First-principles data

According to r²SCAN, CoMgGe [P4/nmm, #129] (+1.5% biaxial strain in the (001) plane, other dimensions held) (remark: without LO-TO splitting) has a highest Γ-point phonon frequency of 283 1/cm. According to PBEsol+SOC, GaVF₆ [R3̄, #148] has a highest spin magnetic moment among all atomic sites of 1.852 μ_B and a maximum magnitude of the site-projected orbital moment of 0.072 μ_B.